Computed values

GGA-PBEsol run on Bi1 Mn1 O4 (Cmmm) finished: density of states within about 0.4 eV of the Fermi level = 0.288 states/eV per atom, spin polarisation near the Fermi level = 6.95 %, largest spin moment on one atom = 2.560 μB
r2SCAN meta-GGA run on La6Pd13Zn4 (Im-3m) finished: density of states within about 0.4 eV of the Fermi level = 0.383 states/eV per atom
HISS+SOC run on Au1 Ca2 Pd1 (Fm-3m) finished: density of states within about 0.2 eV of the Fermi level = 0.350 states/eV per atom, mean Fermi velocity = 8.229 10⁵ m/s
HSE06 hybrid DFT run on Nb1 S5 Te3 W3 (P3m1), neutral vacant tellurium site (site 3 of 3), 36-atom supercell, referenced to the pure elements (remark: doubtful: it includes the strain energy of another functional's geometry) finished: formation energy = 1.04 eV